Calculated properties

With RPBE on r2SCAN geometries, we obtain for slip by 1/6[11-2] on (111) in Al in Fm-3m (remark: not checked against measurements) an unstable stacking-fault energy, relaxed only along the normal of 155 mJ/m² and a γ-surface energy at the full slip vector, atoms relaxed only perpendicular to the slip plane of 118 mJ/m².
Calculations on a neutral Ge atom on Si's site in Br-passivated Si(001)-(2×1) (slab model with a 2.36 nm² lateral cell) with HSE06-D3(BJ)//r2SCAN+rVV10 (remark: r2SCAN+rVV10 missed its lab check) yield a ΔE(9→6), negative when favorable of 0.00 eV.
With PBE0-D3(BJ)//ωB97X-D3(BJ), we obtain for the gas-phase dissociative electron attachment e⁻ + WOCl3 → WOCl2⁻ + Cl (remark: not checked against measurements) a thermochemical threshold at 0 K of 1.94 eV.
Calculations on an O atom (bonded to 2 In and 2 Ga; to 1 In and 2 Ga without the defect; 2.61 Å from the defect) at interstitial H (charge -1; as H on metal; nearest metals Ga at 1.5 Å, Zn at 2.7 Å, Ga at 2.8 Å, Ga at 3.0 Å and In at 3.0 Å) in amorphous InGaZnO4 of low density (5.24 g/cm³) with DFT (r2SCAN) (remark: such values missed their lab check; a learned potential made the glass; usually not the lowest form at this charge) yield a C_Q (e²qQ/h) of ¹⁷O of -2.53 MHz and a η (EFG) of 0.17.
Calculations on the (111) intrinsic stacking fault in cubic silicon (Si) in Fd-3m (εxx = εyy = +2%, with x and y in the plane) with DFT (r2SCAN) (remark: not checked against measurements) yield a planar fault energy of 81.2 mJ/m².
With r2SCAN-D4//ωB97X-D3(BJ), we obtain for WCl5(NCO) → WCl5 + NCO (gas phase) (remark: not checked against measurements) a bond dissociation energy at 0 K of 2.90 eV.
Calculations on a Ga atom (bonded to 5 O; to 4 O without the defect; 3.54 Å from the defect) at an O vacancy (charge +2; the missing O was bonded to 2 In and 2 Ga; nearest metals In at 2.2 Å, Ga at 2.2 Å, Ga at 2.3 Å, In at 2.4 Å and In at 3.0 Å) in amorphous In-Ga-Zn oxide (In:Ga:Zn = 3:2:1) with DFT (r2SCAN) (remark: such values missed their lab check; a learned potential made the glass; includes a lasting rearrangement of the glass) yield a ⁷¹Ga NMR quadrupolar coupling parameter C_Q of -20.8 MHz and a η (EFG) of 0.26.
With transition-state theory on r2SCAN+rVV10, we obtain for the reaction SiH2Cl2(g) → SiHCl2* + H* (dissociative adsorption; SiHCl2 goes to the Si atom and H to the Ga atom) at the two atoms of one dimer (bare Si and bare Ga) on bare silicon (001) wafer surface, 2×1 reconstructed (slab model with a 2.36 nm² lateral cell) (remark: this method missed its lab check on barriers) a log10 of the gas-surface reaction rate in s⁻¹ per free site at a reactant gas pressure of 1 Torr and 400 °C of -0.6, a log10 of the gas-surface reaction rate in s⁻¹ per free site at a reactant gas pressure of 1 Torr and 600 °C of -0.1, a log10 of the gas-surface reaction rate in s⁻¹ per free site at a reactant gas pressure of 1 Torr and 800 °C of 0.2, a log10 of the gas-surface reaction rate in s⁻¹ per free site at a reactant gas pressure of 1 Torr and 1000 °C of 0.5, a log10(k/s⁻¹) from the adsorbed state at 400 °C of 6.8 and a log10(k/s⁻¹) from the adsorbed state at 600 °C of 7.9.
With optB88-vdW//rev-vdW-DF2, we obtain for AlH3(N(CH3)3) adsorbed on Al/Ni-terminated NiAl(110) precovered with 1.8 (Cp) per nm² (1.64 nm² cell) (remark: the same calculation in rev-vdW-DF2 missed its lab check on clean surfaces) an adsorption energy, with more negative values meaning stronger binding of -1.79 eV.
With PBE0-D3(BJ)//ωB97X-D3(BJ), we obtain for the gas-phase ion-pair formation e⁻ + H3PO3 → PO(OH)2⁺ + H⁻ + e⁻ (parent molecule: phosphonic acid) (remark: not checked against measurements) a thermochemical threshold at 0 K of 11.34 eV.
With DFT (r2SCAN), we obtain for beta-Ga2O3 (C2/m) containing 1.6×10²¹ tantalum atoms per cubic centimeter in place of 4.17% of its gallium atoms (neutral dopant in a periodic supercell, site coordinated by 6 O, undoped r2SCAN lattice parameters, without SOC) (remark: the same calculation in HSE06 missed its lab check) a Fermi level relative to the valence band maximum of 4.391 eV, an increase in the optical absorption threshold energy of 1.438 eV, a m*_opt (electrons) of 0.503 m_0 and an unscreened plasma frequency of 2.09 eV.
With B2GP-PLYP-D3(BJ)//ωB97X-D3(BJ), we obtain for fragmentation of a free Se(SiH3) molecule into SiH3⁺ + Se⁻ by inelastic electron scattering (remark: not checked against measurements) a thermochemical threshold at 0 K of 9.21 eV.